Relaxed structures from a DFT study of these cases:
- TiBr4 adsorbed on a full inhibitor layer of aniline (bound by aniline → C6H6N* + ½ H2; 5.4 per nm²) on bare Cu(111)
- the reaction TiBr4 → TiBr3* + Br* at a full inhibitor layer of aniline (bound by aniline → C6H6N* + ½ H2; 5.4 per nm²) on bare Cu(111)
- the reaction [C6H6N]* + TiBr4 → Br* + [C6H6N]TiBr3 at a full inhibitor layer of aniline (bound by aniline → C6H6N* + ½ H2; 5.4 per nm²) on bare Cu(111)
- TiBr4 adsorbed on a full inhibitor layer of aniline (bound by aniline → C6H6N* + ½ H2; 5.4 per nm²), less one molecule per cell, on bare Cu(111)
- the reaction TiBr4 → TiBr3* + Br* at a full inhibitor layer of aniline (bound by aniline → C6H6N* + ½ H2; 5.4 per nm²), less one molecule per cell, on bare Cu(111)
- the reaction [C6H6N]* + TiBr4 → Br* + [C6H6N]TiBr3 at a full inhibitor layer of aniline (bound by aniline → C6H6N* + ½ H2; 5.4 per nm²), less one molecule per cell, on bare Cu(111)

They can include metastable forms and reference structures, such as a clean host or a free molecule. Learned potentials proposed many of the starting structures, and made any amorphous part.

A slab (Br4C48Cu108H48N8Ti), relaxed in r2SCAN+rVV10 with the first 54 atoms held:
217
Lattice="13.0813 0 0 -6.5407 11.3288 0 0 0 30" pbc="T T F"
Cu 2.907 0 6
Cu 7.267 0 6
Cu 11.628 0 6
Cu 0.727 1.259 6
Cu 5.087 1.259 6
Cu 9.448 1.259 6
Cu -1.454 2.518 6
Cu 2.907 2.518 6
Cu 7.267 2.518 6
Cu 0.727 3.776 6
Cu 5.087 3.776 6
Cu 9.448 3.776 6
Cu -1.454 5.035 6
Cu 2.907 5.035 6
Cu 7.267 5.035 6
Cu -3.634 6.294 6
Cu 0.727 6.294 6
Cu 5.087 6.294 6
Cu -1.454 7.553 6
Cu 2.907 7.553 6
Cu 7.267 7.553 6
Cu -3.634 8.811 6
Cu 0.727 8.811 6
Cu 5.087 8.811 6
Cu -5.814 10.07 6
Cu -1.453 10.07 6
Cu 2.907 10.07 6
Cu 1.454 0 8.056
Cu 5.814 0 8.056
Cu 10.174 0 8.056
Cu -0.727 1.259 8.056
Cu 3.634 1.259 8.056
Cu 7.994 1.259 8.056
Cu 1.454 2.518 8.056
Cu 5.814 2.518 8.056
Cu 10.174 2.518 8.056
Cu -0.727 3.776 8.056
Cu 3.634 3.776 8.056
Cu 7.994 3.776 8.056
Cu -2.907 5.035 8.056
Cu 1.454 5.035 8.056
Cu 5.814 5.035 8.056
Cu -0.727 6.294 8.056
Cu 3.634 6.294 8.056
Cu 7.994 6.294 8.056
Cu -2.907 7.553 8.056
Cu 1.454 7.553 8.056
Cu 5.814 7.553 8.056
Cu -5.087 8.811 8.056
Cu -0.727 8.811 8.056
Cu 3.634 8.811 8.056
Cu -2.907 10.07 8.056
Cu 1.454 10.07 8.056
Cu 5.814 10.07 8.056
Cu -0.023 7.503 10.044
Cu 6.544 1.223 10.087
Cu 10.916 1.256 10.102
Cu 4.343 2.505 10.082
Cu 8.725 2.527 10.065
Cu -2.172 3.763 10.098
Cu 2.16 3.752 10.086
Cu 6.502 3.764 10.09
Cu -0.037 4.992 10.12
Cu 4.358 5.013 10.078
Cu 8.729 5.032 10.101
Cu -2.218 6.233 10.138
Cu 2.177 6.315 10.073
Cu 6.554 6.302 10.098
Cu 4.35 7.548 10.099
Cu -4.356 7.56 10.15
Cu -2.18 8.78 10.078
Cu 2.199 8.818 10.077
Cu -4.356 10.051 10.114
Cu -0.02 10.066 10.1
Cu -6.53 11.319 10.123
Cu -2.218 11.294 10.124
Cu 2.178 11.323 10.074
Cu 2.178 1.26 10.154
Cu 0.006 2.47 10.183
Cu 6.511 8.761 10.182
Cu 4.36 10.056 10.169
Cu 5.103 1.227 12.047
Cu 9.445 1.302 12.046
Cu 2.87 5.09 12.014
Cu -1.41 7.447 12.035
Cu 0.703 8.696 11.984
Cu 11.632 0.018 12.147
Cu 7.262 2.504 12.055
Cu 9.424 3.767 12.101
Cu 7.251 4.982 12.068
Cu 0.733 6.243 12.078
Cu 5.109 6.255 12.059
Cu 7.256 10.008 12.09
Cu 2.82 10.159 12.138
Cu 2.862 0.042 12.193
Cu 7.235 0.021 12.186
Cu -1.433 2.561 12.16
Cu 2.977 2.588 12.17
Cu 0.759 3.767 12.156
Cu 5.118 3.773 12.206
Cu 9.414 6.278 12.204
Cu 2.882 7.523 12.168
Cu -3.538 8.837 12.155
Cu -1.406 10.035 12.169
Cu 7.278 7.501 12.309
Cu 5.096 8.761 12.305
Cu 0.752 1.242 12.36
N 3.801 8.272 13.742
N 3.964 3.407 13.796
N -2.428 9.438 13.775
N 1.48 10.492 13.783
N 2.055 0.663 13.945
H -1.591 6.824 13.861
N 8.495 7.03 13.856
H 3.438 4.246 14.042
H 3.297 9.126 13.992
H 1.061 9.591 14.023
Br 10.777 3.878 14.141
H 6.997 4.788 14.119
H -4.087 7.871 14.14
H 5.491 1.172 14.232
H 2.513 1.545 14.167
H 8.477 1.785 14.177
H -2.84 10.285 14.158
H 7.279 9.668 14.409
Br 11.615 0.367 14.578
C -1.37 7.437 14.748
C -1.823 8.759 14.84
C 4.457 2.912 15.012
C 7.499 5.128 15.032
C 8.279 6.284 15.018
H 1.74 7.201 15.042
C 3.862 7.544 14.966
C 1.79 11.125 14.989
C 8.585 1.162 15.067
C 5.222 1.745 15.124
H 5.98 7.652 15.116
C 1.886 0.005 15.166
C -5.338 10.116 15.289
Br 0.769 3.37 15.444
C 2.678 7.126 15.587
C 5.069 7.369 15.632
H -0.5 5.759 15.742
C -0.815 6.789 15.843
H 3.59 4.535 16.113
C -1.707 9.396 16.083
Ti -1.294 2.295 16.221
H 6.732 3.502 16.16
C 4.161 3.618 16.187
C 7.304 4.412 16.197
C 8.849 6.697 16.236
H 1.613 9.318 16.152
H -2.08 10.406 16.182
C 1.851 10.375 16.18
H 2.963 1.488 16.301
C 8.963 1.748 16.268
H 9.077 2.823 16.31
H -3.61 7.581 16.257
H 6.253 0.409 16.434
C 2.426 0.552 16.35
C 5.653 1.305 16.369
C -5.451 9.479 16.516
H 7.082 8.553 16.58
C 2.697 6.672 16.897
C 5.085 6.905 16.944
H 12.721 0.136 16.967
C -0.714 7.435 17.069
C -1.169 8.745 17.18
C 9.042 0.995 17.438
C 4.602 3.181 17.423
C 7.84 4.848 17.402
C 8.613 6.003 17.41
H 1.776 6.368 17.377
C 2.19 10.965 17.383
C 5.344 2.009 17.527
H 6.032 6.789 17.459
N 12.378 0.905 17.552
C 3.899 6.591 17.595
C -4.189 11.206 17.567
C -4.858 9.995 17.663
H 5.102 9.712 17.799
Cu 0.773 2.069 17.882
Br -1.992 3.89 17.853
H -0.313 6.913 17.929
H -1.113 9.267 18.129
H 4.385 3.783 18.296
H 7.668 4.281 18.31
H 9.06 6.361 18.331
H 2.218 10.362 18.282
H 2.859 0.289 18.431
H 9.303 1.466 18.376
H 5.711 1.662 18.487
H 3.903 6.243 18.622
H -4.932 9.467 18.606
C 11.872 0.307 18.739
C 4.998 10.278 18.719
H 0.278 4.782 18.997
N 2.002 2.785 19.064
H 2.828 2.217 19.214
C 1.128 4.961 19.646
C 2.106 3.947 19.759
H 4.247 8.609 19.826
C 11.72 1.036 19.919
H -1.074 2.08 19.946
C 4.51 9.661 19.862
H 0.482 6.91 20.23
C 1.252 6.153 20.336
C 3.207 4.208 20.613
H 3.967 3.441 20.736
C 4.346 10.39 21.034
C 11.225 0.412 21.055
C 2.348 6.397 21.164
C 3.32 5.407 21.295
H 2.436 7.333 21.701
H 4.176 5.572 21.94
H 3.966 9.91 21.928
H 11.116 0.985 21.968

A slab (C48Cu108H48N8), relaxed in r2SCAN+rVV10 with the first 54 atoms held:
212
Lattice="13.0813 0 0 -6.5407 11.3288 0 0 0 27.5" pbc="T T F"
Cu 2.907 0 6
Cu 7.267 0 6
Cu 11.628 0 6
Cu 0.727 1.259 6
Cu 5.087 1.259 6
Cu 9.448 1.259 6
Cu -1.454 2.518 6
Cu 2.907 2.518 6
Cu 7.267 2.518 6
Cu 0.727 3.776 6
Cu 5.087 3.776 6
Cu 9.448 3.776 6
Cu -1.454 5.035 6
Cu 2.907 5.035 6
Cu 7.267 5.035 6
Cu -3.634 6.294 6
Cu 0.727 6.294 6
Cu 5.087 6.294 6
Cu -1.454 7.553 6
Cu 2.907 7.553 6
Cu 7.267 7.553 6
Cu -3.634 8.811 6
Cu 0.727 8.811 6
Cu 5.087 8.811 6
Cu -5.814 10.07 6
Cu -1.453 10.07 6
Cu 2.907 10.07 6
Cu 1.454 0 8.055
Cu 5.814 0 8.055
Cu 10.174 0 8.055
Cu -0.727 1.259 8.055
Cu 3.634 1.259 8.055
Cu 7.994 1.259 8.055
Cu 1.454 2.518 8.055
Cu 5.814 2.518 8.055
Cu 10.174 2.518 8.055
Cu -0.727 3.776 8.055
Cu 3.634 3.776 8.055
Cu 7.994 3.776 8.055
Cu -2.907 5.035 8.055
Cu 1.454 5.035 8.055
Cu 5.814 5.035 8.055
Cu -0.727 6.294 8.055
Cu 3.634 6.294 8.055
Cu 7.994 6.294 8.055
Cu -2.907 7.553 8.055
Cu 1.454 7.553 8.055
Cu 5.814 7.553 8.055
Cu -5.087 8.811 8.055
Cu -0.727 8.811 8.055
Cu 3.634 8.811 8.055
Cu -2.907 10.07 8.055
Cu 1.454 10.07 8.055
Cu 5.814 10.07 8.055
Cu 6.546 1.225 10.098
Cu 10.903 1.247 10.061
Cu 0.013 2.475 10.115
Cu 4.344 2.498 10.097
Cu 8.72 2.518 10.062
Cu -2.16 3.789 10.098
Cu 2.171 3.752 10.073
Cu 6.493 3.751 10.095
Cu -0.024 5.035 10.131
Cu 4.353 5.002 10.079
Cu 8.723 5.036 10.071
Cu -2.217 6.254 10.116
Cu 2.158 6.331 10.125
Cu 6.543 6.29 10.087
Cu -0.009 7.523 10.072
Cu 4.341 7.537 10.108
Cu -4.367 7.575 10.142
Cu -2.179 8.776 10.102
Cu 2.206 8.811 10.109
Cu 4.354 10.039 10.121
Cu -4.349 10.052 10.13
Cu -0.015 10.078 10.128
Cu -6.514 11.316 10.088
Cu -2.222 11.298 10.134
Cu 2.178 11.326 10.08
Cu 2.187 1.259 10.162
Cu 6.511 8.752 10.166
Cu 7.25 4.953 12.043
Cu 2.858 5.072 12.011
Cu -1.404 7.426 12.041
Cu 0.733 8.766 12.025
Cu 5.11 11.323 12.043
Cu 5.121 1.207 12.073
Cu 9.484 1.343 12.065
Cu -1.429 2.538 12.069
Cu 7.286 2.5 12.071
Cu 0.735 3.747 12.072
Cu 9.47 3.774 12.059
Cu 5.086 6.222 12.055
Cu 9.383 6.268 12.132
Cu 7.244 10.001 12.076
Cu 2.881 10.165 12.122
Cu 7.29 0.045 12.25
Cu 2.964 2.581 12.188
Cu 5.111 3.733 12.248
Cu 0.745 6.256 12.217
Cu -3.576 8.84 12.195
Cu -1.445 10.054 12.183
Cu 2.865 0.053 12.254
Cu 0.692 1.25 12.299
Cu 2.928 7.521 12.285
Cu 7.228 7.452 12.274
Cu 5.078 8.774 12.26
H 10.795 0.884 13.818
N 3.891 3.415 13.843
N 8.341 6.829 13.833
N 1.975 10.777 13.819
N 1.8 0.73 13.887
H -2.427 6.326 13.947
N 3.924 8.31 13.86
N -2.546 9.06 13.906
H 3.402 4.286 14.049
H 7.226 4.337 13.976
H 6.909 9.734 14.033
C -1.488 6.853 14.096
H 3.421 9.172 14.066
H 2.25 1.579 14.222
H -4.329 7.701 14.166
H 1.329 10.088 14.192
H 5.339 1.178 14.325
H -0.409 4.997 14.287
C -1.506 8.258 14.347
H 5.183 5.957 14.365
C -0.339 6.077 14.386
H -2.623 9.909 14.465
C 10.271 0.867 14.781
C 9.087 0.133 14.904
C 7.806 4.65 14.853
C 8.348 5.941 14.912
C 0.794 6.669 14.93
C -0.382 8.791 15.019
C -5.667 10.045 14.955
C -4.984 11.262 15.015
C 4.215 2.859 15.086
C 4.337 7.802 15.097
C 4.971 1.687 15.219
H 1.672 6.086 15.177
C 4.979 6.569 15.246
C 0.735 8.024 15.289
H -0.427 9.836 15.307
H 11.788 2.054 15.715
H 7.495 2.766 15.819
H 1.583 8.466 15.801
C 10.861 1.508 15.86
C 7.909 3.764 15.915
H 6.83 8.254 15.957
C 8.971 6.319 16.116
C 7.327 9.208 16.055
C 8.536 0.032 16.191
H 3.151 4.375 16.193
H -3.679 7.312 16.188
H 3.69 9.561 16.166
C 2.053 0.329 16.266
C 3.758 3.477 16.265
C 4.13 8.574 16.256
H 2.538 1.292 16.357
H 1.119 10.746 16.353
C 5.266 1.174 16.473
C 5.394 6.13 16.497
H 5.833 0.257 16.559
H 5.904 5.181 16.582
C 10.287 1.415 17.119
C 8.511 4.163 17.103
C 9.031 5.45 17.194
C 9.131 0.66 17.275
C -5.203 9.586 17.275
C -4.588 10.828 17.372
C 4.09 2.979 17.516
C 4.543 8.13 17.501
C 4.85 1.821 17.633
C 5.174 6.897 17.636
H 8.581 3.48 17.939
H 10.734 1.912 17.967
H -1.1 6.084 17.953
H 9.503 5.774 18.116
H 7.807 8.925 18.132
N 1.503 6.34 18.215
H 2.459 6.682 18.198
C -0.785 7.096 18.193
H -2.767 7.9 18.172
H 8.689 0.558 18.26
C 0.599 7.351 18.339
C -1.712 8.114 18.3
H -4.166 11.158 18.316
H 3.74 3.501 18.401
Cu 1.14 4.588 18.396
H 4.404 8.774 18.363
H 1.355 2.121 18.451
H 5.108 1.422 18.607
H 5.516 6.546 18.602
C 0.991 8.687 18.593
C -1.309 9.425 18.555
H -2.042 10.218 18.631
N 0.74 2.871 18.746
H 2.046 8.911 18.708
C 0.049 9.694 18.704
H 0.376 10.707 18.917
H 0.215 0.318 19.318
C -0.326 2.403 19.452
C -0.513 1.024 19.702
H -1.165 4.362 19.785
C -1.303 3.297 19.95
C 11.454 0.571 20.383
C 10.668 2.829 20.626
H 4.79 10.836 20.554
C 10.488 1.463 20.847
H 9.932 3.537 20.992
H 9.617 1.103 21.38

A slab (Br4C42Cu108H42N7Ti), relaxed in r2SCAN+rVV10 with the first 54 atoms held:
204
Lattice="13.0813 0 0 -6.5407 11.3288 0 0 0 30" pbc="T T F"
Cu 2.907 0 6
Cu 7.267 0 6
Cu 11.628 0 6
Cu 0.727 1.259 6
Cu 5.087 1.259 6
Cu 9.448 1.259 6
Cu -1.454 2.518 6
Cu 2.907 2.518 6
Cu 7.267 2.518 6
Cu 0.727 3.776 6
Cu 5.087 3.776 6
Cu 9.448 3.776 6
Cu -1.454 5.035 6
Cu 2.907 5.035 6
Cu 7.267 5.035 6
Cu -3.634 6.294 6
Cu 0.727 6.294 6
Cu 5.087 6.294 6
Cu -1.454 7.553 6
Cu 2.907 7.553 6
Cu 7.267 7.553 6
Cu -3.634 8.811 6
Cu 0.727 8.811 6
Cu 5.087 8.811 6
Cu -5.814 10.07 6
Cu -1.453 10.07 6
Cu 2.907 10.07 6
Cu 1.454 0 8.056
Cu 5.814 0 8.056
Cu 10.174 0 8.056
Cu -0.727 1.259 8.056
Cu 3.634 1.259 8.056
Cu 7.994 1.259 8.056
Cu 1.454 2.518 8.056
Cu 5.814 2.518 8.056
Cu 10.174 2.518 8.056
Cu -0.727 3.776 8.056
Cu 3.634 3.776 8.056
Cu 7.994 3.776 8.056
Cu -2.907 5.035 8.056
Cu 1.454 5.035 8.056
Cu 5.814 5.035 8.056
Cu -0.727 6.294 8.056
Cu 3.634 6.294 8.056
Cu 7.994 6.294 8.056
Cu -2.907 7.553 8.056
Cu 1.454 7.553 8.056
Cu 5.814 7.553 8.056
Cu -5.087 8.811 8.056
Cu -0.727 8.811 8.056
Cu 3.634 8.811 8.056
Cu -2.907 10.07 8.056
Cu 1.454 10.07 8.056
Cu 5.814 10.07 8.056
Cu 6.537 1.203 10.101
Cu 10.894 1.225 10.07
Cu 2.173 1.276 10.116
Cu -0.005 2.481 10.102
Cu 4.352 2.495 10.087
Cu 8.713 2.513 10.064
Cu 2.172 3.774 10.103
Cu 6.491 3.751 10.098
Cu 10.904 3.76 10.071
Cu 4.317 5.001 10.13
Cu 8.731 5.037 10.091
Cu 0.008 5.056 10.088
Cu -2.211 6.291 10.109
Cu 2.185 6.312 10.134
Cu 6.551 6.282 10.089
Cu 4.355 7.536 10.094
Cu -2.183 8.797 10.084
Cu 2.172 8.793 10.112
Cu 4.385 10.023 10.092
Cu -4.364 10.056 10.118
Cu -6.523 11.313 10.104
Cu -2.224 11.304 10.129
Cu 2.15 11.317 10.074
Cu -4.359 7.562 10.158
Cu 0.028 7.554 10.163
Cu 6.527 8.743 10.18
Cu -0.025 10.046 10.154
Cu 7.258 4.943 12.045
Cu 2.942 10.133 12.014
Cu 5.105 1.212 12.078
Cu 9.451 1.269 12.082
Cu 7.282 2.469 12.059
Cu 11.596 2.486 12.099
Cu 2.948 2.58 12.145
Cu 0.672 3.74 12.06
Cu 9.466 3.737 12.094
Cu -1.475 5.004 12.07
Cu 5.107 6.228 12.051
Cu -1.427 7.513 12.086
Cu 7.227 9.998 12.102
Cu 5.083 11.317 12.091
Cu 2.797 0.092 12.167
Cu 0.666 1.272 12.238
Cu 5.109 3.738 12.237
Cu 2.797 5.098 12.176
Cu -3.598 6.27 12.233
Cu 2.987 7.598 12.181
Cu -3.591 8.83 12.18
Cu -1.495 10.049 12.169
Cu 0.696 6.316 12.253
Cu 7.3 7.418 12.29
Cu 0.793 8.83 12.261
Cu 5.129 8.762 12.297
Cu 0.73 11.327 12.259
N 1.807 0.777 13.827
N 3.952 3.283 13.794
H 8.235 4.1 13.788
N -2.615 9.636 13.793
H -0.511 4.135 13.94
N 1.642 5.78 13.901
N 8.499 6.791 13.898
N 3.976 8.201 13.856
N 0.749 10.153 13.871
H 5.349 5.83 14.027
H -5.35 9.498 13.986
H -3.065 10.524 14.019
H 9.542 0.309 14.103
H 3.366 4.066 14.09
H 2.215 1.636 14.191
H 6.182 1.788 14.217
H 2.269 6.504 14.246
H 3.522 9.051 14.189
H -0.18 9.883 14.192
H -1.493 7.204 14.271
H -4.286 7.689 14.276
C 8.392 4.507 14.797
C -5.678 10.091 14.846
C 1.174 0.124 14.896
C -0.072 4.339 14.922
C 4.355 2.641 14.983
C 1.033 5.194 15.02
C 8.495 5.891 14.975
C 5.034 6.271 14.98
C 4.34 7.483 15.01
C -2.285 9.069 15.035
C 1.508 10.383 15.03
C 2.648 11.198 15.038
C 5.533 1.898 15.088
C -1.705 7.803 15.162
H 8.421 2.55 15.652
H -1.552 3.162 15.918
C 8.482 3.613 15.85
H 6.614 8.377 15.854
C 6.811 9.44 15.917
C -0.673 3.786 16.043
C 0.865 0.818 16.073
H 1.086 1.873 16.136
C 3.586 2.816 16.141
H 2.682 3.409 16.082
H 5.938 4.678 16.088
C 5.386 5.608 16.147
H -2.996 10.786 16.133
C 9.846 0.187 16.221
H 10.73 0.813 16.183
C -2.559 9.795 16.209
C 5.941 1.392 16.314
C 1.515 5.471 16.312
C 8.653 6.349 16.292
C 4.015 8.007 16.269
H 3.502 8.953 16.321
H 0.22 9.2 16.285
C 1.082 9.855 16.262
H 6.881 0.866 16.384
H 2.368 6.13 16.427
C -1.438 7.269 16.413
H -1.034 6.272 16.485
H 8.734 7.415 16.48
C 0.268 0.17 17.143
C 8.658 4.083 17.146
C 6.503 10.143 17.074
C -0.173 4.055 17.314
C 3.99 2.3 17.361
C 0.928 4.901 17.432
C 8.735 5.457 17.351
C 5.058 6.144 17.389
C 4.371 7.351 17.437
C 1.72 10.199 17.443
C 2.831 11.04 17.438
C 5.178 1.586 17.46
C -2.277 9.261 17.456
C -1.716 7.992 17.568
H 6.03 9.638 17.906
H 0.032 0.737 18.037
H 8.73 3.39 17.976
H 3.373 2.472 18.236
H -0.644 3.63 18.191
H 5.348 5.628 18.296
H -2.503 9.844 18.342
H 5.513 1.192 18.412
H 1.334 5.132 18.411
H 8.879 5.847 18.352
H 4.109 7.798 18.391
H 1.345 9.795 18.378
H 3.336 11.299 18.361
H -1.51 7.562 18.541
Br 7.945 8.094 19.962
Br 2.519 0.385 20.309
Br 5.366 10.793 20.749
Ti -5.508 10.094 21.098
Br -5.158 9.773 23.377

A slab (Br4C42Cu108H42N7Ti), relaxed in r2SCAN+rVV10 with the first 54 atoms held:
204
Lattice="13.0813 0 0 -6.5407 11.3288 0 0 0 30" pbc="T T F"
Cu 2.907 0 6
Cu 7.267 0 6
Cu 11.628 0 6
Cu 0.727 1.259 6
Cu 5.087 1.259 6
Cu 9.448 1.259 6
Cu -1.454 2.518 6
Cu 2.907 2.518 6
Cu 7.267 2.518 6
Cu 0.727 3.776 6
Cu 5.087 3.776 6
Cu 9.448 3.776 6
Cu -1.454 5.035 6
Cu 2.907 5.035 6
Cu 7.267 5.035 6
Cu -3.634 6.294 6
Cu 0.727 6.294 6
Cu 5.087 6.294 6
Cu -1.454 7.553 6
Cu 2.907 7.553 6
Cu 7.267 7.553 6
Cu -3.634 8.811 6
Cu 0.727 8.811 6
Cu 5.087 8.811 6
Cu -5.814 10.07 6
Cu -1.453 10.07 6
Cu 2.907 10.07 6
Cu 1.454 0 8.056
Cu 5.814 0 8.056
Cu 10.174 0 8.056
Cu -0.727 1.259 8.056
Cu 3.634 1.259 8.056
Cu 7.994 1.259 8.056
Cu 1.454 2.518 8.056
Cu 5.814 2.518 8.056
Cu 10.174 2.518 8.056
Cu -0.727 3.776 8.056
Cu 3.634 3.776 8.056
Cu 7.994 3.776 8.056
Cu -2.907 5.035 8.056
Cu 1.454 5.035 8.056
Cu 5.814 5.035 8.056
Cu -0.727 6.294 8.056
Cu 3.634 6.294 8.056
Cu 7.994 6.294 8.056
Cu -2.907 7.553 8.056
Cu 1.454 7.553 8.056
Cu 5.814 7.553 8.056
Cu -5.087 8.811 8.056
Cu -0.727 8.811 8.056
Cu 3.634 8.811 8.056
Cu -2.907 10.07 8.056
Cu 1.454 10.07 8.056
Cu 5.814 10.07 8.056
Cu 6.538 1.204 10.099
Cu 10.895 1.226 10.069
Cu 2.173 1.277 10.112
Cu -0.004 2.483 10.101
Cu 4.352 2.496 10.085
Cu 8.714 2.513 10.063
Cu 2.171 3.776 10.103
Cu 6.491 3.751 10.095
Cu 10.904 3.761 10.069
Cu 4.316 5.001 10.132
Cu 8.731 5.037 10.09
Cu 0.008 5.058 10.086
Cu -2.211 6.292 10.108
Cu 2.186 6.313 10.134
Cu 6.55 6.283 10.089
Cu 4.356 7.537 10.093
Cu -2.184 8.798 10.081
Cu 2.173 8.795 10.11
Cu 4.387 10.025 10.091
Cu -4.365 10.055 10.117
Cu -6.522 11.313 10.105
Cu -2.223 11.304 10.126
Cu 2.151 11.319 10.073
Cu -4.36 7.561 10.158
Cu 0.029 7.557 10.162
Cu 6.527 8.744 10.181
Cu -0.024 10.048 10.152
Cu 7.257 4.941 12.04
Cu 5.106 6.227 12.049
Cu 2.944 10.135 12.013
Cu 5.105 1.211 12.071
Cu 9.454 1.268 12.081
Cu 7.285 2.466 12.056
Cu 11.596 2.486 12.098
Cu 2.948 2.584 12.142
Cu 0.669 3.741 12.059
Cu 9.466 3.735 12.093
Cu -1.479 5.004 12.068
Cu -1.43 7.513 12.082
Cu 7.227 9.996 12.103
Cu 5.086 11.318 12.093
Cu 2.8 0.09 12.159
Cu 0.67 1.276 12.233
Cu 5.113 3.734 12.236
Cu 2.79 5.099 12.18
Cu -3.603 6.268 12.233
Cu 0.691 6.318 12.25
Cu 2.986 7.601 12.177
Cu -3.59 8.826 12.176
Cu -1.496 10.047 12.163
Cu 7.296 7.416 12.296
Cu 0.793 8.831 12.258
Cu 5.129 8.763 12.299
Cu 0.731 11.328 12.256
N 1.82 0.776 13.817
N 3.968 3.277 13.796
H 8.168 4.116 13.787
N -2.612 9.627 13.791
N 1.644 5.78 13.896
N 8.483 6.803 13.896
N 3.965 8.212 13.857
N 0.746 10.156 13.865
H -0.523 4.15 13.957
H 5.307 5.825 14.037
H -5.306 9.495 13.997
H -3.059 10.517 14.016
H 9.489 0.38 14.143
H 3.381 4.059 14.089
H 2.23 1.63 14.186
H 2.274 6.503 14.236
H 3.513 9.064 14.186
H -0.183 9.877 14.177
H 6.211 1.809 14.254
H -1.49 7.194 14.276
H -4.292 7.696 14.275
C 8.353 4.52 14.792
C -5.67 10.094 14.838
C 1.167 0.13 14.879
C -0.073 4.354 14.934
C 4.356 2.628 14.987
C 1.039 5.201 15.021
C 8.477 5.901 14.972
C 5.008 6.278 14.988
C 4.33 7.499 15.014
C -2.284 9.061 15.034
C 1.49 10.388 15.033
C 5.541 1.898 15.11
C 2.604 11.237 15.066
C -1.705 7.795 15.165
H 8.373 2.561 15.641
C 8.452 3.622 15.842
H 6.612 8.387 15.848
H -1.55 3.188 15.945
C 6.795 9.452 15.901
C 0.819 0.838 16.036
H 1.029 1.896 16.089
C 3.561 2.784 16.13
H 2.654 3.369 16.057
C -0.668 3.808 16.063
H 5.899 4.682 16.103
H -3 10.778 16.13
H 10.636 0.888 16.245
C 5.359 5.619 16.159
C -2.562 9.787 16.208
C 9.777 0.226 16.262
C 5.926 1.384 16.341
C 1.533 5.478 16.308
C 8.659 6.354 16.288
C 4.02 8.036 16.272
H 3.526 8.993 16.321
H 0.227 9.145 16.254
C 1.067 9.826 16.252
H 6.871 0.869 16.427
H 2.39 6.132 16.415
C -1.435 7.267 16.417
H -1.027 6.272 16.493
H 8.755 7.419 16.477
C 6.447 10.17 17.038
C 0.198 0.2 17.097
C 8.658 4.086 17.135
C -0.154 4.075 17.328
C 8.753 5.459 17.343
C 3.942 2.26 17.354
C 0.952 4.916 17.435
C 5.043 6.166 17.399
C 4.372 7.383 17.443
C 1.682 10.167 17.446
C 5.136 1.558 17.471
C -2.278 9.258 17.456
C 2.766 11.044 17.467
C -1.714 7.991 17.571
H 5.952 9.674 17.862
H -0.066 0.776 17.979
H 8.739 3.39 17.962
H 3.305 2.418 18.216
H -0.62 3.656 18.211
H 5.328 5.651 18.308
H 8.919 5.844 18.341
H -2.505 9.844 18.34
H 5.455 1.158 18.426
H 1.368 5.148 18.409
H 4.122 7.84 18.395
H 1.309 9.737 18.369
H 3.25 11.307 18.399
H -1.504 7.564 18.545
Br 7.778 8.047 19.836
Br 2.459 0.301 20.26
Br 5.286 10.803 20.699
Ti -5.606 10.03 21.021
Br -5.255 9.643 23.29
